## β-Ga2O3 (C2/m), Fe on Ga's site next to interstitial H, in its lowest form at each charge
DFT (r2SCAN) results
remark: the pair may not be bound; the supercell may bias an open shell's anisotropy; not checked against measurements
rate of change of the formation energy with equibiaxial tensile strain in (001), charge +2, Fermi level at the top of the valence band: -8 meV/%
dE_f/dε (uniaxial stress ∥ [100], tensile ε > 0, q = +2, E_F = E_VBM): -25 meV/%

## rutile GeO₂, Os(Ge), ground-state configuration in each charge state
DD-r2SCAN results
remark: the supercell may bias an open shell's anisotropy; not checked against measurements
slope of the defect formation energy versus biaxial strain in the (001) plane (tensile positive) for charge state 0: -48 meV/%
strain derivative of the defect formation energy under uniaxial tension along [100], charge state 0: -12 meV/%

## α-Al2O3 (R-3c), C on O's site next to Ge on Al's site, in its lowest form at each charge
DD-r2SCAN results
remark: the supercell may bias an open shell's anisotropy; not checked against measurements
rate of change of the formation energy with equibiaxial tensile strain in (001), charge +1, Fermi level at the top of the valence band: -78 meV/%
lowest slope of formation energy vs. tensile strain among defect orientations, uniaxial stress along [100], charge +1, Fermi level at the valence band maximum: -41 meV/%
formation energy change per unit tensile strain under [100] uniaxial stress, highest value over orientations, q = +1, E_F at the valence band maximum: -13 meV/%